When (cyclopentadienyl)tris(dimethylamido)hafnium adsorbed on a full inhibitor layer of acetic acid (bound by AcOH → C2H3O2* + ½ H2; 6.7 per nm²), less one molecule per cell, on clean Cu(111) surface (lateral cell area: 1.48 nm²) is calculated with optB88-vdW//r2SCAN+rVV10 (remark: not checked against measurements), the energy of molecular adsorption, with negative values meaning bound is -0.87 eV.
We ran HSE06-D3(BJ)//r2SCAN+rVV10 on H2 adsorbed on methylated amorphous SiO2 (a model of SiOCH), with 2.8 Si-CH3 and 1.4 OH per nm², carrying the product of O-H* + Ru(C6H6)(chd) → O-Ru(C6H6)(chd·H)* (lateral cell area: 1.45 nm²) (remark: not checked against measurements; one patch of a glass that a learned potential made; the slab may have a lower form) and found that its energy of molecular adsorption, with negative values meaning bound is -0.08 eV.
When H2O adsorbed on a full inhibitor layer of trimethoxy(propyl)silane (bound by Si(nPr)(OMe)3 → SiC6H15O3* + ½ H2; 1.9 per nm²) on clean Ru(0001) surface (lateral cell area: 1.57 nm²) is calculated with r2SCAN+rVV10 (remark: this method missed its lab check on layers' densities and losses), the energy of molecular adsorption, with negative values meaning bound is -0.46 eV.
We ran r2SCAN+rVV10 on methoxo(methyl)bis(methylcyclopentadienyl)hafnium adsorbed on a full inhibitor layer of acetic acid (bound by AcOH + NH2* → C2H3O2* + NH3; 4.3 per nm²) on amorphous Si3N4 with 4.3 NH2 and 4.3 NH per nm² (1.16 nm² cell) (remark: not checked against measurements; one patch of a glass that a learned potential made; the slab has a lower form) and found that its energy of molecular adsorption, with negative values meaning bound is -0.86 eV.
We ran r2SCAN+rVV10 on WOCl4 adsorbed on a full inhibitor layer of butanethiol (bound by BuSH → C4H9* + S* + ½ H2; 2.7 per nm²) on clean W(110) surface (lateral cell area: 1.48 nm²) (remark: not checked against measurements; the adsorbed precursor is ionized, so this holds only at about one per cell) and found that its energy of molecular adsorption, with negative values meaning bound is -1.62 eV.
We ran ωB97M-V//r2SCAN+rVV10 on Mo(CO)6 adsorbed on a full inhibitor layer of benzenethiol (bound by PhSH + OH* → C6H5S* + H2O; 2.7 per nm²) on amorphous Al2O3 with 7.2 OH/nm² (lateral cell area: 1.11 nm²) (remark: not checked against measurements; one patch of a glass that a learned potential made; the slab has a lower form) and found that its energy of molecular adsorption, with negative values meaning bound is -0.91 eV.
When MoO2Cl2 adsorbed on a full inhibitor layer of pivalic acid (bound by tBuCOOH → C5H9O* + O* + ½ H2; 2.6 per nm²), less one molecule per cell, on clean Mo(110) surface (lateral cell area: 1.54 nm²) is calculated with rev-vdW-DF2//r2SCAN+rVV10 (remark: not checked against measurements), the energy of molecular adsorption, with negative values meaning bound is -3.79 eV.
We ran optB88-vdW//r2SCAN+rVV10 on tricarbonyl(cycloheptatriene)molybdenum adsorbed on a full inhibitor layer of butanal (bound by butanal → C4H7O* + ½ H2; 5.6 per nm²), less one molecule per cell, on bare TiN(100) (1.78 nm² cell) (remark: not checked against measurements) and found that its energy of molecular adsorption, with negative values meaning bound is -0.82 eV.
When HfCl4 adsorbed on a full inhibitor layer of ethanethiol (bound by EtSH + OH* → C2H5S* + H2O; 3.3 per nm²), less one molecule per cell, on amorphous HfO2 with 6.7 OH/nm² (lateral cell area: 1.19 nm²) is calculated with rev-vdW-DF2//r2SCAN+rVV10 (remark: not checked against measurements; includes a rearrangement of the surface; one patch of a glass that a learned potential made), the energy of molecular adsorption, with negative values meaning bound is -1.67 eV.